1. Al(C2H5)2* + CuCl* → Al(C2H5)2Cl* + Cu* step on the (101) facet of θ-phase CuAl2 with Al/Cu termination: rev-vdW-DF2 (remark: this method puts whole depositions too far uphill) reaction energy (each species adsorbed separately) -0.32 eV
2. CH3CH2I* → C2H5* + I* on Rh(111) precovered with 6.0 Cl/nm², surface cell area 1.01 nm²: rev-vdW-DF2 (remark: not checked against measurements) reaction energy (each species adsorbed separately) -0.74 eV
3. formation of SiH* and iPr-amd* from SiHN(C(CH3)(NCH(CH3)2))(CH(CH3)2)* on the CoSi2(110) surface terminated by Co and Si atoms, iPr-amd: N,N'-diisopropylacetamidinate: r2SCAN+rVV10//rev-vdW-DF2 (remark: not checked against measurements) reaction energy (each species adsorbed separately) -0.72 eV
4. Ru(10-10) with a terrace Cl coverage of 1.1 nm⁻², etch step *RuCl3 + *Cl → RuCl4(g) (the Ru is an adatom, and takes Cl from the terrace), 0.92 nm² surface cell: rev-vdW-DF2//r2SCAN+rVV10 (remark: not checked against measurements; its electronic state is in doubt; r2SCAN+rVV10's magnetism here may be an artefact) reaction energy (to the adsorbed products, before desorption) 0.56 eV
5. *NH3 → *NH2 + *H on (CH3)3CN*-precovered Mo(321), 3.0 (CH3)3CN* nm⁻², surface cell area 1.67 nm²: rev-vdW-DF2 (remark: not checked against measurements; the layer rearranges into a lower form than its reference; the layer has a lower arrangement that the search missed; the search may have missed a lower arrangement of the layer) reaction energy (each species adsorbed separately) -1.37 eV
6. Hf(N(CH3)2)3(NH3)* → Hf(N(CH3)2)3* + NH3* on Hf/N-terminated HfN(100): optB88-vdW//rev-vdW-DF2 (remark: this method puts whole depositions too far uphill) reaction energy (each species adsorbed separately) -0.55 eV
7. Al(CH3)3F* dissociation to Al(CH3)3* + F* at the (111) surface of platinum: optB88-vdW//rev-vdW-DF2 (remark: this method puts whole depositions too far uphill; a bond is so stretched that an adsorbate may be little more than its pieces) reaction energy (each species adsorbed separately) 1.67 eV
8. ZnF2(110) with a single extra ZnF2 formula unit, ligand transfer F* + SiCl4 → Cl* + SiFCl3, which hands Cl to the added Zn atom (originally bonded to 5 F), 1.65 nm² surface cell: rev-vdW-DF2//r2SCAN+rVV10 (remark: not checked against measurements; the product has a lower form) reaction energy (from the separated reactants to the separated products) -0.70 eV, desorption energy of the gaseous product 0.59 eV
9. surface reaction SiHCl3* → SiHCl2* + Cl* on NiSi (111), Ni/Si-terminated, carrying 1.9 Cp per nm² beforehand, surface cell area 1.54 nm²: r2SCAN+rVV10//rev-vdW-DF2 (remark: not checked against measurements) reaction energy (each species adsorbed separately) -1.80 eV
10. (2×1) Ge(100) with Cl on every dimer atom, one each, etch step Br(g) → Br (on the site's own Ge), with none of the surface's bonds parted (the first reaction of Br• near the Ge-Ge dimer bond of (*Ge)2(*GeCl)GeCl), 1.28 nm² surface cell: r2SCAN+rVV10 (remark: not checked against measurements; its electronic state is in doubt; without the halogen atom's spin-orbit coupling) reaction energy (from the separated reactants to the product) -0.99 eV
11. amorphous Si2N2O surface bearing 1.7 NH2 groups, 3.4 OH groups and 3.4 NH groups per square nanometer, etch step (*N)(*O)2SiF + HF(g) + HF(g) → (*N)(*O)SiF2 + *OH + HF(g) (HF breaking the Si-O back bond, with a second HF as the proton's relay), initial d(Si–F) = 1.59 Å, d(Si–O) = 1.62 and 1.62 Å, d(Si–N) = 1.70 Å at the reacting Si, cleaved bond 1.62 Å, cell area 1.18 nm²: rev-vdW-DF2//r2SCAN+rVV10 (remark: not checked against measurements; its edge-sharing tetrahedra may be unusually reactive; one patch of a glass that a learned potential made; one site of one small amorphous model; the surface is metastable, as it has a lower form) reaction energy (from the separated reactants to the separated products) -0.37 eV, reaction energy (from the separated reactants to the adsorbed products, before desorption) -0.98 eV, desorption energy of the gaseous product 0.61 eV
12. amorphous-phase HfSiO4, reaction Si-O + CH3OH → Si-OCH3 + H-O of one molecule with one Si-O bond, breaking one 1.59 Å bond picked to give a low-energy product, where the target Si has 4 bonds to O and the outgoing O has 1 to Si and 1 to Hf, meeting at 103°: rev-vdW-DF2 on r2SCAN+rVV10 geometries (remark: the same calculation in r2SCAN+rVV10 missed its lab check on reaction energies; a learned potential made the glass; other bonds change too; the search is unsure in glasses with a metal) reaction energy (from the free gas and the empty glass, negative if favourable) -0.76 eV
13. the reaction Ni(tmeda)(C2H5)Cl* + H* → Ni(tmeda)Cl* + C2H6* on Ni(111), tmeda: tetramethylethylenediamine: RPBE//rev-vdW-DF2 (remark: this method puts whole depositions too far uphill) reaction energy (each species adsorbed separately) -1.65 eV
14. elementary step Al(C2H5)2Cl* + * → Al(C2H5)2* + Cl* on Ni2Al3(10-11) with Al termination: rev-vdW-DF2 (remark: this method puts whole depositions too far uphill) reaction energy (each species adsorbed separately) -0.16 eV
15. SiH2I2* → SiHI2* + H* on Ru/Si-terminated RuSi(110) (CsCl-type) with 7.2 Cl per nm² already adsorbed, surface cell area 0.97 nm²: RPBE//rev-vdW-DF2 (remark: not checked against measurements; the layer rearranges into a higher form than its reference, and a lower one may exist; an adsorbed state may be short-lived) reaction energy (each species adsorbed separately) 0.54 eV
16. diamond(111), with one H on each top C atom, etch step (*C)3CH + F(g) → (*C)3C• + HF(g) (F• taking H), 0.88 nm² cell: HSE06-D3(BJ)//r2SCAN+rVV10 with a CCSD(T) cluster correction (remark: not checked against measurements) reaction energy (from the separated reactants to the separated products) -1.43 eV, reaction energy (from the separated reactants to the adsorbed products, before desorption) -1.77 eV, desorption energy of the gaseous product 0.34 eV